Computed values

Q: What does r²SCAN-D4//ωB97X-D3(BJ) give for the gas-phase dissociative ionization e⁻ + TeH(SiMe3) → Te(SiMe3) + H⁺ + 2 e⁻ (remark: not checked against measurements)?
A: The thermochemical threshold energy at 0 K is 16.30 eV.

Q: What does r²SCAN with HSE06 band edges give for an interstitial As atom (As_i) in FeSi-type RuSi (in the growth that favours it most, with chemical potentials relative to the elements of -0.25 eV for As) (remark: an unsure finite-size correction; not converged with the cell's size; a lower state may be missing; the guest may have taken a host atom's site; not checked against measurements)?
A: The formation energy with Fermi level at valence band top (charge +1) is 6.50 eV and the formation energy with Fermi level in mid gap is 6.87 eV.

Task: estimate the rev-vdW-DF2 result for the step in which adsorbed CH2CCHC and adsorbed O react to give adsorbed CHCCHC and adsorbed OH on Ru(0001) (remark: not checked against measurements).
Answer: reaction energy (each species adsorbed separately) 0.46 eV

Task: estimate the BEEF-vdW on rescaled rev-vdW-DF2 geometries result for substitutional As at the Ta site 0.8 Å below the Si-terminated TaSi2(10-12) surface (As relaxes off the site) (remark: the same calculation in rev-vdW-DF2 missed its lab check on pure metals; reference state: metastable, as a structure with a displaced host atom lies lower).
Answer: segregation energy (from the like site 4.2 Å deep, negative if this site is favored) -2.92 eV

Task: estimate the r²SCAN+rVV10 result for one triplet O2 molecule in SiO2 with an amorphous structure (at one cell's lowest site, centred 3.18 Å from the nearest atom of the undisturbed glass, closest contact O to O 3.11 Å, at rest) (remark: a learned potential made the glass; the search can miss sites where the gas takes an electron or reacts).
Answer: harmonic wavenumber of the guest with the glass held still (highest mode) 1640 cm-1, harmonic wavenumber of the guest with the glass held still (2nd highest mode) 100 cm-1, harmonic wavenumber of the guest with the glass held still (3rd highest mode) 90 cm-1, harmonic wavenumber of the guest with the glass held still (4th highest mode) 60 cm-1 and harmonic wavenumber of the guest with the glass held still (5th highest mode) 50 cm-1

Task: estimate the TASK result for interstitial hydrogen near the interfaces of SiO2 on the polar basal faces of 4H-SiC (0.3 Å into the amorphous SiO2 from interface 2, the C face, (000-1), of 4H-SiC against SiO2, bonded to 1 C + 1 Si at charge +1, bonded to 1 Si at charge -1) (remark: one site in one model; the same calculation in HSE06 missed its lab check).
Answer: transition level above valence band of 4H-SiC (+1/0) 1.36 eV

Task: estimate the LAK on r²SCAN geometries result for an O atom (bonded to 3 In and 1 Zn; 3.63 Å from the defect) at an O vacancy holding two H (charge +2; as one H on metal and a hydroxyl; the missing O was bonded to 1 In, 1 Ga and 2 Zn; nearest metals Ga at 1.8 Å, Zn at 2.1 Å, In at 2.3 Å, Zn at 2.5 Å and Zn at 3.3 Å) in amorphous InGaZnO4 (cooled at 270 K/ps) (remark: such values missed their lab check; a learned potential made the glass).
Answer: quadrupole coupling C_Q of ¹⁷O 1.89 MHz

Task: estimate the r²SCAN+rVV10 result for one In atom on a suspended 1H-MoS2 monolayer having a single upper-face S vacancy, with 4% biaxial tensile strain (remark: this method missed its lab check).
Answer: binding energy (at its deepest site, against the free atom, positive if bound) 2.95 eV, energy relative to the free atom (at the transition state for passing through) 1.60 eV, energy relative to bulk In (at its deepest site) -0.31 eV and energy relative to bulk In (at the transition state for passing through) 4.25 eV

Q: What does detailed balance with unit sticking on RPBE//rev-vdW-DF2 give for ZrI3 adsorbed on Si-terminated ZrSi2(021) (axes c < a < b) (remark: the same calculation in rev-vdW-DF2 missed its lab check on binding energies)?
A: The log10 of the desorption rate constant in s⁻¹ (200 °C) is -5.5, the log10 of the desorption rate constant in s⁻¹ (300 °C) is -1.4 and the log10 of the desorption rate constant in s⁻¹ (400 °C) is 1.4.

Task: estimate the HSE06 ΔSCF on r²SCAN+rVV10 geometries result for an O atom (bonded to H and C, and to Al of the surface) of intact adsorbed iPrOH on amorphous Al2O3 bearing 7.2 fluorine atoms per square nanometer (coverage 0.90 per nm²) (remark: not checked against measurements; one small patch, and a learned potential made the glass; the surface is metastable, as it has a lower form).
Answer: core-level O 1s binding-energy shift (relative to O bonded to H and C in gaseous iPrOH) 2.30 eV

Q: What does HSE06 give for a Si dangling bond (backed by two Si and one O) near the interface of SiO2 on Si(001) (model 3) (0.7 Å into the Si from interface 2, total charge 0, reaction: Si• + HF → Si-F + H) (remark: one path at one site in one model; the released atom ends up bonded, not free; not checked against measurements)?
A: The energy of the initial state relative to the neutral dangling bond alone and HF in the gas is 0.44 eV, the energy of the final state relative to the neutral dangling bond alone and HF in the gas is -0.28 eV and the reaction energy from separated reactants to separated products is 0.31 eV.

Task: estimate the r²SCAN+rVV10 result for the reaction Mo(cht)(CO)3 → C10H7MoO3* + H* (by C-H scission, on the surface's metal atoms; Mo(cht)(CO)3 = tricarbonyl(cycloheptatriene)molybdenum) at a full inhibitor layer of acetic acid (bound by AcOH → C2H3O2* + ½ H2; 5.6 per nm²) on bare TiN(100) surface (1.78 nm² cell) (remark: not checked against measurements; from a constrained structure, not a true saddle).
Answer: transition-state energy (relative to the separated reactants) 3.44 eV, activation barrier (from the adsorbed state) 4.08 eV and shift of the transition-state energy by the inhibitor (inhibited less uninhibited surface, each at its best site) 4.16 eV

Q: What does transition-state theory on HSE06-D3(BJ)//r²SCAN+rVV10 give for tetrakis(dimethylamido)hafnium adsorbed on a full inhibitor layer of acetic acid (bound by AcOH + OH* → C2H3O2* + H2O; 4.1 per nm²), less one molecule per cell, on a-TiO2 with an OH site density of 4.1 sites/nm² (1.46 nm² cell) (remark: not checked against measurements; one patch of a glass that a learned potential made; with estimated vibrations)?
A: The log10 of the rate constant of molecular desorption in s⁻¹ (150 °C) is 10.4 and the log10 of the rate constant of molecular desorption in s⁻¹ (250 °C) is 12.8.

Task: estimate the r2SCAN result for an O atom (bonded to 1 Ga and 2 Zn at 1.82 to 2.01 Å) in amorphous Ga-Zn mixed oxide with a molar Ga-to-Zn ratio of 5:1 (defect-free, quenched sample 1) (remark: such values missed their lab check; a learned potential made the glass).
Answer: quadrupole coupling C_Q of ¹⁷O 6.26 MHz and field-gradient asymmetry η 0.24

Task: estimate the RPBE//rev-vdW-DF2 result for H2* + Cl* → HCl* + H* over Mo(110) at an Cl precoverage of 5.3 per nm² (1.12 nm² cell) (remark: not checked against measurements; the layer rearranges into a higher form than its reference, and a lower one may exist; an adsorbed state may be short-lived).
Answer: reaction energy (each species adsorbed separately) 0.68 eV

Q: What does HSE06 give for Bi incorporated on the C sublattice (BiC) in 3C-SiC in F-43m (with the pure elements as reservoirs) (remark: not checked against measurements)?
A: The formation energy with Fermi level in mid gap is 8.06 eV, the most stable charge with Fermi level in mid gap is 1 e, the formation energy with Fermi level at valence band top (charge +2) is 6.88 eV and the formation energy with Fermi level at valence band top (charge +1) is 6.94 eV.